Simulation summary

| Formula | System | Theory | Remark | Result |
|---|---|---|---|---|
| the reaction CHCHCHCCHCHC* + O* → CCHCHCCHCHC* + OH* on Rh(211) | - | harmonic transition-state theory on rev-vdW-DF2 | this method missed its lab check on barriers | common logarithm of the rate constant of the forward reaction in s⁻¹ per site, at 200 °C and unit coverages -1.4; common logarithm of the rate constant of the forward reaction in s⁻¹ per site, at 300 °C and unit coverages 1.0; common logarithm of the rate constant of the forward reaction in s⁻¹ per site, at 400 °C and unit coverages 2.8; base-10 logarithm of the per-site reverse rate constant in s⁻¹ at 300 °C and unit coverages -4.7 |
| SiH4 adsorbed on bare Cu(110) | coverage 0.93 per nm², intact | r2SCAN+rVV10 | this method missed its lab check; at best metastable, as a reacted form is lower in r2SCAN+rVV10 | electronic adsorption energy ΔE_ads, exothermic negative -1.00 eV |
| bixbyite In2O3 | Ta_In, on the 24d site with 6 O neighbours at a mean 2.19 Å | HSE06 | - | distance between Ta and its nearest neighbor O in the +2 charge state 1.95 Å; displacement of Ta from the lattice site in charge state +2 0.02 Å |
| InGaZnO4 in the amorphous state | O atom (bonded to 2 Ga and 2 Zn; 2.86 Å from the defect) at interstitial H (charge -1; as H on metal; nearest metals Ga at 1.6 Å, Ga at 2.6 Å, In at 2.7 Å, Zn at 2.9 Å and Ga at 3.0 Å) | HSE06 on r2SCAN geometries | such values missed their lab check; a learned potential made the glass; usually not the lowest form at this charge | ¹⁷O C_Q -4.06 MHz |